DFT results

formula  space group  method  result
triclinic C10H16Li4N2O10  No. 2  HSE  theoretical minimum direct band gap 6.14 eV; theoretical band-gap energy (incl. SOC) 6.09 eV
tetragonal intermetallic ScHfCoZn  No. 99  r²SCAN  absolute value of the spin moment μS at the Co site (SOC included) 1.42 μB
orthorhombic YTh2P3 (yttrium thorium phosphide)  No. 71  r²SCAN  spectral width of the indefinite-permittivity range 0.00 eV; absorptive part ε2 of the interband dielectric function averaged from 800 to 2500 nm 1.3
BiNiO(AsO4)  P-1  r2SCAN+U  stiffness matrix element C45 22.3 GPa; stiffness matrix element C46 0.2 GPa; stiffness matrix element C56 7.3 GPa
Rb3AgMg2Cl8  P-3m1  r2SCAN+rVV10  minimum magnesium–chlorine bond distance d_min 2.27 Å; minimum silver–chlorine bond distance d_min 2.70 Å; minimum rubidium–chlorine bond distance d_min 3.10 Å
tetragonal CsKCaCl4 (cesium potassium calcium chloride)  No. 107  r2SCAN+rVV10  5p orbital population per Cs atom (occupied states) 6.0; mean energy of the filled cesium 5p states measured from the valence band edge -5.90 eV; 3p orbital population per K atom (occupied states) 6.0; mean energy of the filled potassium 3p states measured from the valence band edge -11.67 eV; 3p orbital population per Cl atom (occupied states) 5.8; mean energy of the filled chlorine 3p states measured from the valence band edge -0.92 eV
GeAs  R-3m  r2SCAN+rVV10  volume per atom 24 A^3/atom
Hf2Co3Sn2  R3m  r²SCAN  5p orbital population per Sn atom (occupied states) 3.1; occupied Sn 5p band center relative to the Fermi level -3.55 eV
hexagonal Rb3Rh2H9 (rubidium rhodium hydride)  No. 194  HSE  theoretical energy gap 3.6 eV
monoclinic intermetallic Au8In3Ga2  No. 12  r²SCAN  unscreened Drude ħω_p 5.77 eV; minimum unscreened plasma energy over polarizations 5.05 eV; first (lowest) plasmon energy 10.86 eV; localised surface plasmon Q factor (−ε1/ε2) for 633 nm light 1.1; solar absorptance of an opaque sample 22 %; visible light transmission (VLT) through a 10 nm film 22 %
tetragonal Bi4TaO8Cl  No. 123  r2SCAN shifted to the HSE06 gap  theoretical energy difference ΔE (absorption onset minus band gap) 0.42 eV; direct-transition absorption onset at α = 10 × 10⁴ cm⁻¹ 4.34 eV; direct-transition absorption coefficient α(589 nm) 0.00 per μm; ideal solar conversion efficiency of a 0.5 micron thick PV cell without phonon-assisted absorption 4.1 %
monoclinic Co2NbS3 (cobalt niobium sulfide)  No. 11  HSE  theoretical energy gap 0.3 eV
tetragonal intermetallic MnPd3Cu4  No. 139  r²SCAN  volume per atom 13 A^3/atom
rhombohedral Ag3Sc3TiS8 (silver scandium titanium sulfide)  No. 166  r²SCAN  hole effective mass in the ab plane 0.63 m₀; mh* (∥ c) 0.66 m₀
triclinic C26H36N2O4  No. 2  r2SCAN+rVV10  E_above_hull 149 meV atom⁻¹; cohesive energy 4.68 eV per atom; volumetric mass density 1.32 g cm⁻³
orthorhombic Ca2PaPuO8 (calcium protactinium plutonium oxide)  No. 65  r²SCAN  spontaneous magnetization 0.065 T